Simulation summary

We ran LDA on GaB3N2P2 [#25] and found that its mean electron mass is 0.50 m_e.

When a free-standing 2D crystal of indium monosulfide (uniaxially strained in-plane by -1.6%, normal to a shortest lattice vector) is calculated with PBEsol+D3(BJ), the mean electron mass is 0.24 m_e.

When Bi2InGaO6 [P-6m2] (at 3 GPa) is calculated with SCAN, the mean electron mass is 0.38 m_e.

We ran PBEsol on SrSc2TiO6 [#123] (remark: doubtful: the gap is so narrow that the bands may be inverted) and found that its mean electron mass is 1.05 m_e.

We ran rev-vdW-DF2 on Ba2ZrTiO6 [Amm2] (-3% biaxial strain in the (001) plane) and found that its mean electron mass is 0.61 m_e.

We ran LDA on AlGa2N3 [#164] and found that its mean electron mass is 0.27 m_e.

We ran PBEsol on cuprous chromite [#12] and found that its mean electron mass is 0.89 m_e.

When CdZn3S3Se [#6] is calculated with PBEsol+D3, the mean electron mass is 0.14 m_e.

We ran PBE on MgZnZr4O10 [#38] and found that its mean electron mass is 1.79 m_e.

When Ga2B3N4P [Imm2] is calculated with PBE, the mean electron mass is 0.40 m_e.

When InGaS2 [R3m] is calculated with PBE+D3(BJ), the mean electron mass is 0.16 m_e.

When Mg3SeTe2 [#187] is calculated with PBEsol, the mean electron mass is 0.34 m_e.

We ran rSCAN on TaSbO5 [#26] and found that its mean electron mass is 0.49 m_e.

When BaPbHf2O6 [#123] (biaxially strained by -2.4% in the (001) plane) is calculated with r2SCAN, the mean electron mass is 0.63 m_e.

We ran LAK on NaIO2H2 [Cmcm] (on the lattice of NaIO2F2) and found that its mean electron mass is 0.68 m_e.

We ran PBEsol on KLaZr2O6 [Amm2] (remark: doubtful) and found that its mean electron mass is 0.76 m_e.

We ran PW91 on PbSi4C5 [#160] and found that its mean electron mass is 0.38 m_e.

We ran LDA on In4GaAlN6 [#156] (+2% [11-20] uniaxial strain, lateral dimensions fixed) (remark: doubtful: the gap is so narrow that the bands may be inverted) and found that its mean electron mass is 0.06 m_e.

We ran PBEsol on GaAlO3 [#8] (+2% equibiaxial strain in (001), other strain components zero) and found that its mean electron mass is 0.30 m_e.

When TlCuO [#63] is calculated with rSCAN, the mean electron mass is 0.15 m_e.

We ran optB88-vdW on LaLuAl2O6 [#146] (biaxially strained by -0.5% in the (0001) plane) (remark: doubtful) and found that its mean electron mass is 1.46 m_e.

When SnSi2Ge3 [Imm2] is calculated with PBE (remark: doubtful: the gap is so narrow that the bands may be inverted), the mean electron mass is 0.12 m_e.

We ran GFN1-xTB (tight binding) on NaAg3I4 [#215] (+1.5% equibiaxial strain in (001), other strain components zero) and found that its mean electron mass is 0.28 m_e.

We ran rev-vdW-DF2 on ordered Ge0.25Si0.75O2 [#71] and found that its mean electron mass is 0.44 m_e.

We ran revPBE on vacancy-ordered double perovskite rubidium hexachloropalladate and found that its mean electron mass is 0.91 m_e.

Measurements on AlAs (zincblende, F-43m) find an electron mass of 0.35 m_e (300 K). When wurtzite AlAs [P63mc] is calculated with r2SCAN, the mean electron mass is 0.31 m_e.

We ran r2SCAN on ordered Hf0.5Zr0.5O2 [#125] (same cell size and shape as HfTiO4) and found that its mean electron mass is 0.81 m_e.

We ran r2SCAN on Ca3SiSe [#74] (biaxially strained by -1% in the (001) plane) and found that its mean electron mass is 0.56 m_e.

When CsAgP2S6 [#44] is calculated with PBE (remark: doubtful), the mean electron mass is 1.05 m_e.

We ran WC on ordered Ta0.5Nb0.5N [#5] (uniaxial strain ε = -3.6% along [100]) (remark: doubtful: the gap is so narrow that the bands may be inverted) and found that its mean electron mass is 0.47 m_e.

We ran rev-vdW-DF2 on Ca3SiS [#156] and found that its mean electron mass is 0.44 m_e.

In the lab, Si3N4 (amorphous) shows an electron mass of 0.5 m_e (film, approximate value). When willemite-II Si3N4 [I-43d] is calculated with GFN1-xTB (tight binding), the mean electron mass is 0.76 m_e.